r²SCAN predicts that Nd2NCl2F [Ibam] has an electron effective mass along a of 0.52 mₑ, an electron effective mass me* along the c direction of 0.57 mₑ and an effective electron mass in the b direction of 0.95 mₑ.
r2SCAN+rVV10 gives calcium tartrate [C2/c] an effective electron mass in the b direction of 4.5 mₑ, a conduction-band effective mass 6° off the bc-plane normal of 6.3 mₑ and an electron effective mass me* at 6° from c of 34 mₑ.
r2SCAN+rVV10 gives Eu2I3Br [P3m1] a me* (∥ ab) of 0.49 mₑ and an electron effective mass me* along the c direction of 11 mₑ.
r2SCAN+rVV10 gives Bi4GeSe7 [P-3m1] a me* (∥ ab) of 0.14 mₑ and an electron effective mass me* along the c direction of 0.91 mₑ.
r²SCAN predicts that KSc(CO3)2 [R-3] has a me* (∥ ab) of 1.0 mₑ and an electron effective mass me* along the c direction of 2.9 mₑ.
r2SCAN+U predicts that NH4FeMo2O8 [Pnma] has an effective electron mass in the b direction of 5.4 mₑ.
r2SCAN+rVV10 gives Ac2PbAt2 [R-3m] a me* (∥ ab) of 0.28 mₑ and an electron effective mass me* along the c direction of 9.8 mₑ.
r²SCAN predicts that Ag3TaO4 [C2/c] has an electron mass 3° off the [101] direction of 0.96 mₑ, an electron mass 7° off the [10−1] direction of 1.9 mₑ and an effective electron mass in the b direction of 2.0 mₑ.
r²SCAN gives Sm3Tb(PO4)4 [Cm] an effective electron mass in the b direction of 1.9 mₑ, an electron mass 7° off the [10−1] direction of 2.2 mₑ and an electron mass 7° off the [101] direction of 2.4 mₑ.
r²SCAN gives alpha-lead orthovanadate a conduction-band effective mass 10° off the bc-plane normal of 1.2 mₑ, an effective electron mass in the b direction of 2.9 mₑ and an electron effective mass me* at 10° from c of 11 mₑ.
r²SCAN predicts that Ca2NdBiO6 [R3] has a me* (∥ ab) of 0.79 mₑ and an electron effective mass me* along the c direction of 0.87 mₑ.
r²SCAN predicts that Li2MnSnS4 [Pna21] has an effective electron mass in the b direction of 0.98 mₑ, an electron effective mass me* along the c direction of 1.0 mₑ and an electron effective mass along a of 16 mₑ.
r2SCAN+U gives Na2InVF6 [P1] an electron mass 25° off the [1−1−1] direction of 46 mₑ.
r2SCAN+U predicts that Ba3Fe2Ta6O21 [C2/c] has an electron m* at 6° relative to the a axis of 3.0 mₑ, an effective electron mass in the b direction of 3.6 mₑ and an electron effective mass at 6° from the normal to the ab plane of 4.2 mₑ.
r2SCAN+U predicts that trivanadium pentoxide [P2/c] has a conduction-band effective mass 2° off the bc-plane normal of 4.9 mₑ, an electron effective mass me* at 2° from c of 18 mₑ and an effective electron mass in the b direction of 25 mₑ.
r2SCAN+U predicts that manganese selenite [Pnma] has an effective electron mass in the b direction of 0.85 mₑ, an electron effective mass along a of 1.7 mₑ and an electron effective mass me* along the c direction of 2.1 mₑ.